Crystal, Space group, System, Method, Remark, Result
L12 TiPt₃, -, "aluminum substitutional on platinum, 1 of 24 replaced", HSE03, -, density of states within about 0.4 eV of the Fermi level 0.625 states/eV per atom
Ru3RhPt2, P3m1, "neutral Pt-on-Ru antisite (next to 3 Rh and 9 Ru), 54-atom cell", r2SCAN, -, mean outward shift of the defect site's first shell of neighbours 0.031 Å; largest shift of a host atom 0.038 Å
Ca₂MgAg₃Al₄, "C222, no. 21", "germanium substitutional on aluminum (site 1 of 3), 1 of 12 replaced", SG4, -, density of states within about 0.4 eV of the Fermi level 0.465 states/eV per atom
UOS, P4/nmm, "P substituting for S, 1 in 8", HSE06, doubtful: it includes the strain energy of another functional's geometry, substitution energy 3.11 eV
Cd8AlZn15S24, P3m1, -, LDA, doubtful, largest spin moment on one atom 0.000 μB
Co₂Cu₃Al₂, "R3m, no. 160", -, EAM (force field), -, bulk modulus 84 GPa
Cd₇ZnS₂Se₆, "Pm, no. 6", "neutral sulfur monovacancy (next to 4 Cd), 32 atoms per supercell", PBEsol, -, calculated widest gap near the Fermi level 1.057 eV; calculated gap between filled and empty levels 1.057 eV
TaNb₂, "Cmmm, no. 65", -, PET-MAD-S 1.6 (machine-learned potential), -, volume 18.2 Å³ per atom
In₃Ga₂Sn₂, "C2/m, no. 12", "(100) facet, 15.3 Å thick layer", r²SCAN+SOC, -, surface energy 0.41 J/m²
Ta₃W₃Mo, "Cm, no. 8", "neutral tantalum monovacancy (site 1 of 3), 28 atoms per supercell", r2SCAN, -, density of states within about 0.4 eV of the Fermi level 0.646 states/eV per atom
SrCaNI, R-3m, "(11-20) surface, 9.6 Å film", PBEsol, -, ionization potential 3.30 eV
ZrTa₂, "P6₃/mmc, no. 194", "hafnium substitutional on tantalum (6-fold site), 1 of 24 replaced", PET-MAD-S 1.6 (machine-learned potential), -, substitution energy 0.52 eV
Hf₂MoPd, "Fm-3m, no. 225", "(110) facet, 11.5 Å thick layer", r²SCAN+D3(BJ)+SOC, -, density of states within about 0.2 eV of the Fermi level 0.691 states/eV per atom
Y₃NiZn₂Al₃, "P-62m, no. 189", "(10-10) facet, 6.0 Å thick layer", HISS, -, calculated band gap 0.00 eV
Ca2Au4Ga3Sn, P-4m2, "neutral Sn-on-Ga antisite (4-fold site), 30-atom cell, from the pure elements", PBEsol, doubtful: it relaxed to a cell whose proportions differ from the given one's by over 8%, formation energy 0.13 eV
Ba₅Ag₃, "Fmmm, no. 69", "copper substitutional on silver (10-fold site), 1 of 12 replaced", HSE12s, -, density of states within about 0.4 eV of the Fermi level 0.862 states/eV per atom
PdSnS, Pca21, "(010) surface, 6.1 Å film", PBEsol, -, work function 3.94 eV
TaRuPd₂, "P4/mmm, no. 123", "zirconium substitutional on tantalum, 1 of 8 replaced", HSE06, doubtful: it includes the strain energy of another functional's geometry, substitution energy -0.80 eV
PdNi3GeSi, P3m1, -, PET-OMat-S (machine-learned potential), -, formation energy -0.40 eV per atom
RbSrSb, "P4/nmm, no. 129", "(100) facet, 11.2 Å thick layer", PET-OMat-S+D3(BJ) (machine-learned potential), -, surface energy 0.44 J/m²
Ta₄GaGeC₂, "P-6m2, no. 187", "(11-20) facet, 7.9 Å thick layer", PBEsol, -, density of states within about 0.2 eV of the Fermi level 0.527 states/eV per atom
MgScSe2, R3m, "S substituting for Se (site 1 of 2), 1 in 14", r²SCAN+SOC, doubtful: it includes the strain energy of another functional's geometry, substitution energy -0.40 eV
Tl₃OAt, "P6₃/mmc, no. 194", "neutral hydrogen interstitial, 30-atom cell, chemical potentials of the pure elements", r2SCAN, -, formation energy 2.05 eV
Ge₄Si₁₁C, "Cm, no. 8", -, r2SCAN, -, density of states within about 0.4 eV of the Fermi level 0.041 states/eV per atom
Ta₄Pt₄Si₃Ge, "Cm, no. 8", -, PBEsol, -, bulk modulus 213 GPa
Sr₂La₂O₅, "Cmce, no. 64", "hafnium substitutional on lanthanum, 1 of 8 replaced", r²SCAN+D3(BJ)-ATM, -, net spin moment of the cell 1 μB; largest spin moment on one atom 0.133 μB
LaYCo₂, "Amm2, no. 38", "(010) facet, 6.0 Å thick layer", HSE06, doubtful: it includes the strain energy of another functional's geometry, surface energy 1.21 J/m²
CaCuO₂, "P4/mmm, no. 123", -, PBEsol, -, density of states within about 0.4 eV of the Fermi level 0.182 states/eV per atom
HfS3, P21/m, "Co substituting for Hf, 1 in 8", r²SCAN+rVV10, -, net spin moment of the cell 1 μB; largest spin moment on one atom 1.577 μB
CaPt3B, P-31m, -, PBEsol, -, density of states within about 0.4 eV of the Fermi level 0.299 states/eV per atom
In₂Ga₂BAs₅, "R3m, no. 160", "(11-20) facet, 8.0 Å thick layer", r²SCAN+D3(BJ), -, electron affinity 4.05 eV
VCr₂Mn₃, "P4/mmm, no. 123", "neutral manganese-on-vanadium antisite defect, 24-atom cell, chemical potentials of the pure elements", PET-OMat-S (machine-learned potential), -, formation energy 0.71 eV